{"formula": "glassy Te51Si23Ge16Sb10", "xc": "r2SCAN", "remark": "a learned potential made the glass", "static dielectric constant": 17.5}